r2SCAN+rVV10 run on NaLiV2Mo2O12 (R3) finished: net magnetic moment μ = 0.00 Bohr magnetons per atom
r2SCAN run on Y3Pd7Au2 (Cmmm, No. 65) finished: net magnetic moment μ = 0.00 Bohr magnetons per atom